Q: What does hybrid DFT (HSE06) give for a (100) film of BaZrN2 (about 10 Å thick, with Ca for the outermost Ba)?
A: The calculated Eg is 2.1 eV.

Task: estimate the DFT (LDA) result for monoclinic Sb2AsSe2 [No. 12].
Answer: calculated Eg 0.0 eV

Q: What does DFT-PBEsol give for a (11-20) slab of hexagonal CdBaOS [No. 186] (thickness t = 6.3 Å)?
A: The calculated Eg is 2.0 eV.

Q: What does hybrid DFT (HSE06) give for YMn4Si2 [Cmmm]?
A: The calculated Eg is 0.0 eV.

Task: estimate the hybrid DFT (HSE06) result for Ti3Ni [Cmcm].
Answer: calculated Eg 0.0 eV

Task: estimate the r²SCAN+rVV10 result for the (010) surface of Ga3BNAs3 [Cm] (3.7 Å film).
Answer: calculated Eg 2.1 eV

Task: estimate the HISS result for a (10-10) slab of hexagonal intermetallic PtAu [No. 194] (thickness t = 14.5 Å).
Answer: calculated Eg 0.0 eV
As measured, bulk Au0.5Pt0.5 (alloy) has a band gap of 0 eV (metallic, no gap).

Q: What does TM give for a (0001) film of NiSe (about 8 Å thick, with Te for the outermost Se)?
A: The calculated Eg is 0.0 eV.

Q: What does hybrid DFT (HSE06) give for trigonal TiSi2C3 [No. 156]?
A: The calculated Eg is 2.0 eV.

Q: What does DFT-PBEsol give for a (101) slab of tetragonal intermetallic ZrTi4Co [No. 123] (thickness t = 11.4 Å)?
A: The calculated Eg is 0.0 eV.

Task: estimate the r²SCAN+SOC result for tetragonal intermetallic Pt2CuZn [No. 139].
Answer: calculated Eg 0.0 eV

Q: What does DFT (LDA) give for orthorhombic ordered ZnSe0.125Te0.875 [No. 25]?
A: The calculated Eg is 1.1 eV.

Q: What does DFT (r2SCAN) give for a (0001) slab of rhombohedral intermetallic Pd3Zn2Al2 [No. 166] (thickness t = 13.6 Å)?
A: The calculated Eg is 0.0 eV.

Q: What does PBEsol+DMFT give for cubic Ga4Co4Fe4NbTa3 [No. 215]?
A: The calculated Eg is 0.0 eV.

Task: estimate the rMS-RPBEl result for the (001) surface of Ca2MgO3 [Immm] (14.6 Å film).
Answer: calculated Eg 2.2 eV

Q: What does HSEsol give for a (101) slab of tetragonal intermetallic Sc4ZrRu5 [No. 123] (thickness t = 12.5 Å)?
A: The calculated Eg is 0.0 eV.

Q: What does hybrid DFT (HSE06) give for CsPbInBr6 [P312]?
A: The calculated Eg is 3.6 eV.

Q: What does DFT (r2SCAN) give for a (11-20) slab of rhombohedral AuAlS2 (gold aluminum sulfide) [No. 166] (thickness t = 12.3 Å)?
A: The calculated Eg is 2.2 eV.

Q: What does DFT-PBEsol give for a (010) slab of orthorhombic copper(III) oxide [No. 43] (thickness t = 11.9 Å)?
A: The calculated Eg is 0.0 eV.

Q: What does TASK give for tetragonal AcSbOSe2 [No. 129] (remark: doubtful: the k-points may have missed a band edge, or a crossing of bands)?
A: The calculated Eg is 0.5 eV.

Task: estimate the hybrid DFT (HSE06) result for the (001) surface of La2Ni3Si2 [C2/m] (5.9 Å film).
Answer: calculated Eg 0.0 eV

Q: What does DFT-PBEsol give for the (010) surface of Sr3Al2Ge2 [Immm] (9.6 Å film)?
A: The calculated Eg is 0.0 eV.

Task: estimate the HSE03 result for CoPd2 [C2/m].
Answer: calculated Eg 0.0 eV

Q: What does hybrid DFT (HSE06) give for a (11-20) slab of rhombohedral LiAuH2 (lithium gold hydride) [No. 166] (thickness t = 7.8 Å)?
A: The calculated Eg is 1.8 eV.

Task: estimate the TASK result for the (010) surface of YbBr2 [Pnnm] (13.5 Å film) (remark: 4f levels left out).
Answer: calculated Eg 6.9 eV

Q: What does AM05 give for the (110) surface of CaCuO2 [Cmmm] (13.5 Å film)?
A: The calculated Eg is 0.0 eV.
In experiments on bulk CaCuO2 (P4/mmm), the band gap is 1.5 eV.

Q: What does hybrid DFT (HSE06) give for a (11-20) slab of trigonal Zr4CSb2As [No. 164] (thickness t = 5.4 Å)?
A: The calculated Eg is 0.0 eV.

Task: estimate the DFT-PBEsol result for a (100) slab of tetragonal LaRuFeP2 (lanthanum ruthenium iron phosphide) [No. 119] (thickness t = 3.9 Å).
Answer: calculated Eg 0.0 eV

Q: What does hybrid DFT (HSE06) give for a (110) slab of monoclinic intermetallic Au7Ag2In2 [No. 12] (thickness t = 6.2 Å)?
A: The calculated Eg is 0.0 eV.

Task: estimate the DFT (r2SCAN) result for a (11-20) slab of hexagonal LiAgC2 (lithium silver carbide) [No. 187] (thickness t = 5.6 Å).
Answer: calculated Eg 2.1 eV

Q: What does hybrid DFT (HSE06) give for CdZnS2 [P3m1]?
A: The calculated Eg is 2.6 eV.

Task: estimate the hybrid DFT (HSE06) result for tetragonal intermetallic Hf2FeCu [No. 123].
Answer: calculated Eg 0.0 eV